DFT results

Q: What does r2SCAN meta-GGA give for Pt3NiK2O6 (R-3m)?
A: The mean spins with what they induce (Ni) is 2.1 μB and the mean spins with what they induce (Pt) is 0.60 μB.

Task: estimate the r²SCAN+U+rVV10 result for CsNiMnCl6 (C2).
Answer: mean spins with what they induce (Ni) 2 μB and mean spins with what they induce (Mn) 4 μB

Task: estimate the r2SCAN meta-GGA result for MnHf2 (C2/m) (remark: With all its spins parallel, the crystal lies 21 meV per spin above this order in r2SCAN, which is far less than in the model. So its spins don't follow the model, and none of these values can be relied on).
Answer: mean spins with what they induce (Mn) 3.05 μB

Q: What does r2SCAN meta-GGA give for GaMn2YSr2O7 (Ima2)?
A: The mean spins with what they induce (Mn) is 4.86 μB.

Task: estimate the r2SCAN meta-GGA result for Ga2CoZr3Hf3 (P-62m).
Answer: mean spins with what they induce (Co) 0.99 μB

Q: What does r2SCAN meta-GGA give for TaMgSr2O6 (Fm-3m)?
A: The mean spins with what they induce (O) is 0.17 μB.

Q: What does r2SCAN meta-GGA give for SrYMnSe4 (P21/m)?
A: The mean spins with what they induce (Mn) is 4.68 μB.

Task: estimate the r²SCAN+U result for WCrBaO6 (C2).
Answer: mean spins with what they induce (Cr) 2 μB

Task: estimate the r2SCAN meta-GGA result for SrLaMgRuO6 (Pc).
Answer: mean spins with what they induce (Ru) 2.92 μB

Task: estimate the r2SCAN meta-GGA result for GaRu3V2 (P4/mmm).
Answer: mean spins with what they induce (V) 0.36 μB

Task: estimate the r²SCAN+U+rVV10 result for Ba2MnBr6 (P21/c).
Answer: mean spins with what they induce (Mn) 5 μB

Task: estimate the r²SCAN+U+rVV10 result for CrO(OH) (R3m).
Answer: mean spins with what they induce (Cr) 3 μB

Task: estimate the r²SCAN+U result for CoEuGe3 (I4mm).
Answer: mean spins with what they induce (Eu) 6.93 μB

Task: estimate the r2SCAN meta-GGA result for MoAg3I2Br6 (C2/m).
Answer: mean spins with what they induce (Mo) 1.22 μB

Task: estimate the r²SCAN+U result for PbMn3C4O12 (R32).
Answer: mean spins with what they induce (Mn) 5 μB

Q: What does r2SCAN meta-GGA give for InAg2Cs3F9 (P-3m1)?
A: The mean spins with what they induce (Ag) is 0.50 μB.

Task: estimate the r²SCAN+rVV10 result for CrCs2S3 (Cmce).
Answer: mean spins with what they induce (Cr) 2 μB

Task: estimate the r2SCAN meta-GGA result for ScZr2Sn (P4/mmm).
Answer: mean spins with what they induce (Zr) 0.45 μB

Task: estimate the r²SCAN+U result for V2NiBiO8 (P-3m1).
Answer: mean spins with what they induce (Ni) 3 μB

Q: What does r²SCAN+U give for RuCoAgF6 (P-31c)?
A: The mean spins with what they induce (Co) is 3 μB and the mean spins with what they induce (Ru) is 1 μB.

Task: estimate the r²SCAN+U result for Ba2MnH6P4O16 (P21/c).
Answer: mean spins with what they induce (Mn) 5 μB

Q: What does r2SCAN meta-GGA give for Sr3V2H2O5 (Immm)?
A: The mean spins with what they induce (V) is 2 μB.

Task: estimate the r²SCAN+U+rVV10 result for FeMnCl4 (C2/m).
Answer: mean spins with what they induce (Mn) 5 μB and mean spins with what they induce (Fe) 4 μB

Task: estimate the r²SCAN+U result for In2RhEu (Cmcm).
Answer: mean spins with what they induce (Eu) 7.11 μB

Q: What does r2SCAN meta-GGA give for MnCr2SbO8 (Cmmm)?
A: The mean spins with what they induce (Mn) is 2.79 μB and the mean spins with what they induce (Cr) is 2.4 μB.

Q: What does r2SCAN meta-GGA give for Al3Co2Sr (Cmcm) (remark: With all its spins parallel, the crystal lies 31 meV per spin above this order in r2SCAN, which is far more than in the model. So its spins don't follow the model, and none of these values can be relied on)?
A: The mean spins with what they induce (Co) is 1.28 μB.

Task: estimate the r2SCAN meta-GGA result for FeTlSe2 (C2/m).
Answer: mean spins with what they induce (Fe) 3.96 μB

Task: estimate the r²SCAN+U result for CuSnB2O6 (P-1).
Answer: mean spins with what they induce (Cu) 1 μB

Q: What does r²SCAN+U give for MnCo3MgO8 (C2)?
A: The mean spins with what they induce (Mn) is 3 μB.

Q: What does r²SCAN+U give for PbEu (P4/mmm)?
A: The mean spins with what they induce (Eu) is 7.11 μB.

Task: estimate the r2SCAN meta-GGA result for Co2PbKCl8 (R-3).
Answer: mean spins with what they induce (Co) 3.49 μB

Task: estimate the r2SCAN meta-GGA result for CrUC2 (Pnma) (remark: With all its spins parallel, the crystal lies 56 meV per spin above this order in r2SCAN, which is far less than in the model. So its spins don't follow the model, and none of these values can be relied on).
Answer: mean spins with what they induce (Cr) 1.14 μB